Computed values

ωB97M-V//ωB97X-D3(BJ) predicts that the reactant complex of the gas-phase abstraction Ni(tmeda)Cl2 + CH3 → Ni(CH3N(CH2)CH2CH2N(CH3)CH3)Cl2 + CH4 (doublet; tmeda: tetramethylethylenediamine) (remark: not checked against measurements; spin-contaminated) has an enthalpy minus the summed enthalpies of the isolated reactants, all at 298 K of -54.2 kJ/mol.
HSE06 at r2SCAN's lattice gives the tin-fluorine pair ($\mathrm{Sn_{Si}}$–$\mathrm{F_{i}}$) in diamond cubic Si (charge state -1, C_3v symmetry) a F-Si bond distance at the defect in the 64-site cell with one k-point of 1.804 Å.